Computed values

The reaction [C6H4N3]* + HfCl4 → Cl* + [C6H4N3]HfCl3 at a full inhibitor layer of benzotriazole (bound by benzotriazole + OH* → C6H4N3* + H2O; 2.1 per nm²) on amorphous SiO2 with 4.1 OH per nm² (1.45 nm² cell) was studied in ωB97M-V//r2SCAN+rVV10 (remark: not checked against measurements; one patch of a glass that a learned potential made; the slab has a lower form), where its reaction energy (from the separated reactants to the adsorbed products) equals -0.41 eV and its reaction energy (from the separated reactants to the separated products) equals 0.56 eV.

acac* + N₂H₄* → Hacac* + NH₂NH* on Ru(101̄1) (Hacac: acetylacetone (enol), acac: acetylacetonate) was studied in r2SCAN+rVV10//rev-vdW-DF2 (remark: not checked against measurements), where its reaction energy (each species adsorbed separately) equals 0.02 eV.